{"compound": "monoclinic Al6P3As2Sb", "space_group": "Cm, monoclinic", "method": "HSE", "lattice constant a [Å]": 13.28, "lattice constant b [Å]": 4.000, "lattice constant c [Å]": 11.31}
{"compound": "trigonal La2SiBr2", "space_group": "P-3m1, trigonal", "system": "substitutional Hf impurity at the La site, substituted fraction x = 1/18", "method": "r2SCAN+D3(BJ)", "lattice constant a [Å]": 4.355, "lattice constant c [Å]": 9.911, "mean distance from the doped site to its 6 nearest neighbours [Å]": 2.793, "change in volume per atom [%]": -2.297}
{"compound": "trigonal Ag2Zn7", "space_group": "P-31m, trigonal", "method": "r²SCAN", "lattice constant a [Å]": 4.834, "lattice constant c [Å]": 6.604}
{"compound": "Fe3AlSi2", "space_group": "P4/mmm", "system": "Co substituting for Fe (next to 4 Al, 6 Fe and 4 Si), 1 in 12", "method": "GGA-PBEsol", "lattice constant a [Å]": 2.757, "lattice constant c [Å]": 8.318, "mean distance from the doped site to its 14 nearest neighbours [Å]": 2.565, "change in volume per atom [%]": -0.125}
{"compound": "tetragonal NbAs", "space_group": "I4_1md, tetragonal", "system": "substitutional Pt impurity at the As site, substituted fraction x = 1/18", "method": "r²SCAN", "lattice constant a [Å]": 3.461, "lattice constant c [Å]": 11.81, "mean distance from the doped site to its 6 nearest neighbours [Å]": 2.672, "change in volume per atom [%]": 0.581}
{"compound": "CuO2Br", "system": "(11-20)-oriented slab, around 9 Å in thickness, indices relative to the ordered structure's axes", "method": "GGA-PBEsol", "lattice constant a [Å]": 5.453, "lattice constant b [Å]": 6.117, "mean distance to the nearest neighbour [Å]": 1.942, "height between the outermost atoms [Å]": 7.968}
{"compound": "NpIn3", "space_group": "Pm-3m", "system": "Zr substituting for Np, 1 in 8", "method": "GGA-PBEsol", "lattice constant a [Å]": 4.534, "mean distance from the doped site to its 12 nearest neighbours [Å]": 3.188, "change in volume per atom [%]": -0.929}
{"compound": "monoclinic Cu2ZnSnSe3Te", "space_group": "Cm, monoclinic", "system": "substitutional Mg impurity at the Zn site, substituted fraction x = 1/4", "method": "r²SCAN", "lattice constant a [Å]": 8.263, "lattice constant b [Å]": 8.212, "lattice constant c [Å]": 7.122, "mean distance from the doped site to its 4 nearest neighbours [Å]": 2.623, "change in volume per atom [%]": 1.001}